First-principles data

Crystal  Space group  Theory  Result
triclinic Sn3Li2Br8  P-1  HSEsol  theoretical minimum vertical gap between the valence and conduction bands 3.48 eV; density 4.27 g/cm3
trigonal SnHf3S8  P-3m1  HSE06 hybrid DFT  theoretical electronic band gap 0.6 eV